DFT results

At the PBEsol ΔSCF on r2SCAN+rVV10 geometries level, a Cl atom (bonded to Ti, and to Al of the surface; one of 2 alike) of intact adsorbed TiCl4 on bare amorphous Al2O3 (coverage 0.90 per nm²) (remark: its lab check passed, but had no case like this; one small patch, and a learned potential made the glass; at best metastable, as a reacted form is lower) shows a binding energy Eb of the chlorine 2p3/2 level with respect to the vacuum level of the surface without adsorbates (calibrated to one measured line) of 205.29 eV.
According to PBEsol ΔSCF on r2SCAN+rVV10 geometries, a Cl atom (in C3H9ClSbSiTe; bonded to Sb) of the adsorbed product of the step O-SbCl2* + Te(SiMe3)2 → O-SbCl(Te(SiMe3))* + SiMe3Cl (earlier: SbCl3 binds at O-H and loses Cl as HCl) on α-cristobalite SiO2(101) with 4.9 single silanols per nm² (coverage 0.61 per nm²) (remark: its lab check passed, but had no case like this; the product may have lower forms; less sure, as electrons probably drifted into a level that the hole pulls down) has a binding energy Eb of the chlorine 2p3/2 level with respect to the vacuum level of the surface without adsorbates (calibrated to one measured line) of 204.32 eV.
According to PBEsol ΔSCF on r2SCAN+rVV10 geometries, a Cl atom (in Cl3Si; bonded to Si, and to Si of the surface) of reacted SiCl4 (split into Cl3Si (on C and Si) and Cl (on Si)) on bare 4H-SiC(11-20) (surface concentration Γ = 0.93 nm⁻²) (remark: its lab check passed, but had no case like this; other products may be lower) has a binding energy Eb of the chlorine 2p3/2 level with respect to the vacuum level of the surface without adsorbates (calibrated to one measured line) of 206.02 eV.
At the r2SCAN ΔSCF on r2SCAN+rVV10 geometries level, a Cl atom (bonded to B) of intact adsorbed BCl3 on AlN(10-10) with coadsorbed NH2 and H, one on each first-layer Al and N atom, respectively (surface concentration Γ = 1.08 nm⁻²) (remark: its lab check passed, but had no case like this) shows a binding energy Eb of the chlorine 2p3/2 level with respect to the vacuum level of the surface without adsorbates (calibrated to one measured line) of 203.26 eV.
According to PBEsol ΔSCF on r2SCAN+rVV10 geometries, a Cl atom (in Cl2Ti; bonded to Ti, and to Ti of the surface; one of 2 alike) of the adsorbed product of the step TiCl3* → TiCl2* + Cl* (earlier: TiCl4 dissociates at its bond to Cl) on clean TiN(100) (surface concentration Γ = 0.86 nm⁻²) (remark: its lab check passed, but had no case like this; the product may have lower forms) has a binding energy of the Cl 2p3/2 photoemission line (zero at the Fermi level, calibrated using one measured line) of 199.37 eV.
At the r2SCAN ΔSCF on r2SCAN+rVV10 geometries level, a Cl atom (bonded to Zr) of intact adsorbed ZrCl4 on bare monoclinic HfO2(001) (coverage 0.95 per nm²) (remark: its lab check passed, but had no case like this; the surface is metastable, as it has a lower form; partly dissociated, with a bond stretched by over 18%; a bond of the surface opens) shows a binding energy Eb of the chlorine 2p3/2 level with respect to the vacuum level of the surface without adsorbates (calibrated to one measured line) of 203.70 eV.
At the r2SCAN ΔSCF on r2SCAN+rVV10 geometries level, a Cl atom (bonded to Hf, and to Ru of the surface; one of 2 alike) of intact adsorbed HfCp2Cl2 on adsorbate-free Ru(0001) (surface concentration Γ = 0.99 nm⁻²) (remark: its lab check passed, but had no case like this; partly dissociated, with a bond stretched by over 18%) shows a binding energy of the Cl 2p3/2 photoemission line (zero at the Fermi level, calibrated using one measured line) of 198.76 eV.
At the r2SCAN ΔSCF on r2SCAN+rVV10 geometries level, a Cl atom (bonded to 3 Co of the surface; one of 4 alike) of reacted GeCl4 (split into Ge (on Co) and 4 × Cl (on Co)) on adsorbate-free Co(0001) (surface concentration Γ = 1.19 nm⁻²) (remark: its lab check passed, but had no case like this; other products may be lower) shows a binding energy of the Cl 2p3/2 photoemission line (zero at the Fermi level, calibrated using one measured line) of 198.63 eV.
According to HSE06 ΔSCF on r2SCAN+rVV10 geometries, a Cl atom (bonded to Ga of the surface; accepting an H bond from O) of reacted SiMe3Cl (split into C3H10OSi (with OH from the slab, with no bond to the surface) and Cl (on Ga)) on GaN(0001) surface with 3/4 of the topmost Ga atoms terminated by OH and the remaining 1/4 by H2O (surface concentration Γ = 0.95 nm⁻²) (remark: its lab check passed, but had no case like this; the slab has an unscreened polarization field; the surface is metastable, as it has a lower form; the slab's own field lowers the top's lines by roughly 0.2 eV against the substrate's; other products may be lower) has a binding energy Eb of the chlorine 2p3/2 level with respect to the vacuum level of the surface without adsorbates (calibrated to one measured line) of 203.55 eV.
According to r2SCAN ΔSCF on r2SCAN+rVV10 geometries, a Cl atom (bonded to Mg of the surface) of the adsorbed product of the step TiCl4 → TiCl3* + Cl* on bare MgO(100) (coverage 0.71 per nm²) (remark: its lab check passed, but had no case like this; the product may have lower forms) has a binding energy Eb of the chlorine 2p3/2 level with respect to the vacuum level of the surface without adsorbates (calibrated to one measured line) of 200.86 eV.
According to r2SCAN ΔSCF on r2SCAN+rVV10 geometries, a Cl atom (bonded to Al; one of 3 alike) of intact adsorbed AlCl3 on F- and NH-terminated amorphous Si3N4 (4.3 and 4.3 per nm², respectively) (surface concentration Γ = 0.86 nm⁻²) (remark: its lab check passed, but had no case like this; one small patch, and a learned potential made the glass; the surface is metastable, as it has a lower form) has a binding energy Eb of the chlorine 2p3/2 level with respect to the vacuum level of the surface without adsorbates (calibrated to one measured line) of 203.71 eV.
At the PBEsol ΔSCF on r2SCAN+rVV10 geometries level, a Cl atom (bonded to W, and to Ir of the surface; Cl-W 2.40 Å, Cl-surface Ir 2.40 Å; one of 2 alike) of intact adsorbed WCl5 on adsorbate-free Ir(111) (surface concentration Γ = 0.98 nm⁻²) (remark: its lab check passed, but had no case like this) shows a binding energy of the Cl 2p3/2 photoemission line (zero at the Fermi level, calibrated using one measured line) of 198.65 eV.